DFT results

According to r²SCAN, the SrCu2Si2(101) surface in I4/mmm has a WF of 2.3 eV.
At the r²SCAN with the gap of HSE06, with independent particles level, CaCoN in P42/mmc shows a k_film(193 nm) of 1.30 and a film n at 193 nm of 1.47.
At the Boltzmann equation in r²SCAN+rVV10 level, Hg2CdZnS4 in I-4 (temperature: 300) shows a Tr(κL)/3 at room temperature from DFT (r2SCAN) and the Boltzmann transport equation of 0.65 W/mK, a smallest principal value of the lattice thermal conductivity tensor at room temperature from the Boltzmann transport equation with r²SCAN of 0.64 W/mK, a ratio of maximum to minimum directional lattice thermal conductivity at room temperature from the Boltzmann transport equation with the r2SCAN functional of 1.05, a mean relative phonon linewidth at room temperature (BTE, r2SCAN) of 4.23 % and a relative coherence contribution to the lattice thermal conductivity at room temperature (BTE, r2SCAN) of 18.69 %.
At the r²SCAN level, Ti3Fe5P4 in Pm shows a magnetization M of 0.0 μ_B/atom.
According to time-dependent r²SCAN, BaFeF4 in Cmc21 has a position of the main maximum of −Im(1/ε) in TD-DFT of 27.1 eV.
At the r²SCANh level, Li2CdTiO4 in I-42m shows a calculated E_gap of 4.4 eV.
According to r²SCAN+rVV10, Bi3OTe3 in P63/m has a calculated E_gap of 0.0 eV.
At the r²SCAN level, Co9Si4B2 in I-42m shows a TD-DFT optical penetration depth δp at λ = 30.4 nm of 22.3 nm, a TD-DFT optical penetration depth δp at λ = 58.4 nm of 7.6 nm, a TDDFT reflectance at 30.4 nm of 0.93 % and a TDDFT reflectance at 58.4 nm of 24.6 %.
At the r²SCAN level, the Fe5Si(10-14) surface in P-3m1 shows a WF of 4.1 eV.
According to HSE06, LiTiO(AsO4) in Pnma has a calculated Eg (direct) of 5.47 eV, a calculated band-gap energy (incl. SOC) of 5.34 eV, a ρ_calc of 3.77 g/cm3 and a ΔE vs. competing phases of -7 meV per atom.
According to r²SCAN, Gd6IrO12 in R-3 has a formation enthalpy of -3.1 eV atom⁻¹.
At the r²SCAN level, Sr2LaO3 in Immm shows a formation enthalpy of -2.9 eV atom⁻¹.
According to r²SCAN, Heusler Ni2MnSb in Fm-3m has a maximum local magnetic moment of 3.86 Bohr magnetons, a saturation magnetic polarisation Js of 0.92 T, a magnitude of the spin polarisation P at the Fermi energy of 20 % and an energy gain of the FM state over the most stable alternative spin configuration of 8 meV per magnetic atom. As measured, Ni2MnSb (Fm-3m) has a saturation moment per atom of 0.825 μB.
At the Boltzmann equation in r²SCAN+rVV10, with S's mass set to 79 level, zinc-blende MgS (temperature: 300, mass of: S, mass: 79.0) shows an orientation-averaged phonon thermal conductivity at room temperature from the Boltzmann transport equation using r²SCAN and a modified mass for one element of 36.18 W/mK, a maximum directional κL at room temperature from the r2SCAN phonon Boltzmann transport equation with one element's mass modified of 36.18 W/mK, a minimum over directions of the lattice thermal conductivity κl at room temperature from r2SCAN Boltzmann transport with mass substitution on one element of 36.18 W/mK, a lattice thermal conductivity anisotropy κ_max/κ_min at room temperature with one element's mass changed (BTE, r2SCAN) of 1.00, an orientationally averaged lattice thermal conductivity κl at room temperature with monoisotopic elements and mass substitution on one species (Peierls–Boltzmann equation, r2SCAN) of 38.34 W/mK and a mean fractional linewidth ⟨Γ/ω⟩ at room temperature from the phonon BTE (r2SCAN, one element assigned a different mass) of 0.68 %.
At the HSE06 level, Bi4O7 in P-1 shows a magnetization M of 0.0 μ_B/atom.
According to r²SCAN, the AlSiCN(010) surface in Pmc21 has a surface formation energy of 2.0 J m⁻².